PBEsol gives neutral yttrium on the lithium site (site 1 of 2) in Li$_2$LaYTe$_4$ (P2/m) (32-atom cell) a calculated largest spacing between adjacent energy levels near the Fermi level of 0.512 eV and a calculated electronic gap between occupied and empty levels of 0.000 eV.
HSE06 predicts that ordered Hg$_{0.125}$Zn$_{0.875}$S (P3m1) has a calculated largest spacing between adjacent energy levels near the Fermi level of 2.039 eV and a calculated electronic gap between occupied and empty levels of 2.039 eV.
HSE06 predicts that SnS$_2$ (I4$_1$/amd) has a calculated largest spacing between adjacent energy levels near the Fermi level of 2.075 eV and a calculated electronic gap between occupied and empty levels of 2.075 eV. Experimentally, SnS2 (2H, P-3m1) has a band gap of 2.2 eV (indirect).
HSE06 predicts that sulfur on the nitrogen site (4-fold site) in LaTaN$_2$O (Fmm2) (1 in 12) has a calculated largest spacing between adjacent energy levels near the Fermi level of 1.375 eV and a calculated electronic gap between occupied and empty levels of 0.000 eV. When undoped LaTaN2O (phase not stated) is measured, the optical gap is 2.0 eV (powder, diffuse reflectance onset).